DFT-PBEsol run on Cu₅Si (pentacopper silicide) [P6̄2m] finished: weighted surface energy of the Wulff shape = 1.53 J m-2, fractional area of the dominant set of symmetry-equivalent faces on the Wulff polyhedron = 43 %, flatness of the equilibrium crystal habit = 1, equilibrium crystal shape (ECS) elongation = 1.1, sphericity (Wulff construction) = 0.93, formation energy ΔEf for a 5 nm crystallite = 0.050 eV/atom
r2SCAN+rVV10 run on Zr₅As₂Te₄ [R3̄m] finished: rigidity modulus = 33 GPa, Young's modulus = 85 GPa
r2SCAN with independent particles and HSE06's gap, at long wavelengths run on Hg₃In₂Se₆ [C2], gap: HSE06, wavelength: 589, thickness: 500 finished: long-wavelength refractive index (IPA) = 2.85, independent-particle birefringence Δn in the long-wavelength limit = 0.078
DFT-r2SCAN run on cubic SrRuO3 [Pm-3m] finished: magnetic moment = 0.42 μ_B/atom; vs measured: SrRuO3 (Pnma): saturation moment per atom 0.32 μB
r2SCAN+rVV10 run on cubic indium arsenide [F4̄3m] finished: crystallographic density Dx = 5.60 g/cm^3, decomposition energy (negative if stable) = -274 meV atom⁻¹, cohesive energy (E_coh) = 3.21 eV/atom; vs measured: density 5.67 g/cm³ (zincblende, 300 K), cohesive energy 130 kcal/mol, or 2.82 eV per atom
r2SCANh run on PrY17Ir6O36 [P1] (remark: 4f moments left out) finished: magnetic moment = 0.00 μ_B/atom
DFT-HSE06 run on YIn₇Se₂₀ [Cm] finished: calculated band gap = 1.43 eV
r2SCAN+rVV10 run on LiTaO2 [P63/mmc], (0001) surface finished: electron affinity Eea calculated with a semilocal XC functional = -0.61 eV, semilocal ionization energy = 1.53 eV
G₀W₀@r2SCAN (with r2SCAN's spin-orbit coupling added) run on YBiTe₃ [P2₁/m] finished: calculated spin-orbit-corrected G0W0 minimum direct gap = 1.42 eV, calculated ΔEg (direct minus fundamental, SOC-corrected G0W0) = 0.17 eV
r2SCAN+rVV10 run on La₂NiSb [Pnma] finished: crystallographic density Dx = 6.90 g/cm^3, decomposition energy (negative if stable) = -19 meV atom⁻¹, cohesive energy (E_coh) = 4.95 eV/atom, total DOS at the Fermi energy = 0.29 per eV per atom
the study of doping limits (r2SCAN, against HSE06's band edges) run on AgCuZnSnTe4 [I-4] finished: p-type pinning level E_pin − E_VBM = 0.06 eV, n-type doping limit (E_CBM − EF) = 0.424 eV
r2SCAN+rVV10 run on ZrGa₃ [Pm3̄m] finished: magnetic moment = 0.00 μ_B/atom
DFT-r2SCAN run on GdAu(010) slab [Cmcm] (remark: on (010), next to Gd) finished: EFS(H₂O dissociation, adjacent fragments, r²SCAN) = -2.54 eV
r2SCAN+rVV10 run on UB₁₂ (uranium dodecaboride) [Fm3̄m] finished: ΔEf = -0.28 eV/atom; vs measured: formation enthalpy -103.5 kcal/mol, or -0.3452 eV/atom (298 K)
r2SCAN+rVV10 run on ThFe₂SiC(112) slab [Cmcm] finished: workfunction = 3.70 eV
DFT-r2SCAN run on Nb₂Fe₃Co [P6₃/mmc] finished: mean atomic volume = 13.6 Å3/atom
r2SCAN+rVV10 run on 1T-platinum ditelluride finished: exfoliation energy = 26.54 meV/Å²
DFT-r2SCAN run on Mo₂Cr₃C₂ [C2/m], neutral carbon-site vacancy, C-rich finished: energy of formation = 1.29 eV
DFT-r2SCAN run on PuCu5Al7 [Imm2] finished: mean atomic volume = 14.7 Å3/atom
DFT-r2SCAN run on K₂SmF₅ [Pnma] (remark: 4f moments left out) finished: magnetic moment = 0.00 μ_B/atom
a learned potential, harmonic, on a structure that the potential relaxed and DFT didn't run on Bi₄Ta₂O₁₁ [P1̄] finished: frequency of the softest zone-centre optic mode with a machine-learning interatomic potential (negative when imaginary) = 39 cm^-1, highest Γ-point phonon frequency without LO-TO splitting (machine-learning potential) = 913 cm^-1, lowest vibrational wavenumber among modes that double the unit cell (machine-learned force field, negative when imaginary) = 20 cm^-1, frequency of the most unstable phonon mode with a machine-learned interatomic potential (negative, or 0 if all modes are stable) = 0 cm^-1, MLIP maximum phonon frequency = 914 cm^-1, MLIP-predicted mean phonon wavenumber = 299 cm^-1
DFT-r2SCAN run on Sr₂Au₆Si₃ [R3̄c] finished: bulk elastic modulus = 96 GPa
DFT-PBEsol run on TbTi₄N₆ [Cmcm] finished: rigidity modulus = 159 GPa, Young's modulus = 391 GPa
DFT-r2SCAN run on ScZrAu4 [P4/mmm] finished: ΔEf = -0.76 eV/atom
r2SCANh run on tetragonal zircon bismuth vanadate finished: calculated band gap = 3.60 eV
r2SCANh run on Hf₂(CN₂)N₂ [P3̄m1] finished: mean atomic volume = 12.2 Å3/atom
r2SCAN+rVV10 run on Y₂GaTe [P6₃/mmc] finished: magnetic moment = 0.00 μ_B/atom
DFT-r2SCAN run on MgPt₄Ag [Cmmm] finished: mean atomic volume = 15.6 Å3/atom
DFT-r2SCAN run on In₂(CN₂)₃ [R3̄c] finished: electron density-of-states effective mass = 0.93 m_e, DOS effective mass md* for holes = 7.18 m_e, smallest vertical gap to the next band up among states near the conduction band edge = 1.15 eV, smallest principal value of the conduction-band effective mass tensor = 0.45 m_e, maximum directional electron effective mass = 1.40 m_e, abs(Ec↑ − Ec↓) = 0.00 eV
DFT-r2SCAN run on V₅Ge₃(321) slab [I4/mcm] finished: γ_surf = 1.99 J m-2
DFT-r2SCAN run on Co2TaGa [Fm-3m], (110) surface (remark: on (110), next to Co and Ta) finished: EFS(H₂ dissociation, adjacent fragments, r²SCAN) = -2.00 eV
DFT-r2SCAN run on wolframite indium niobate finished: calculated smallest direct gap = 3.89 eV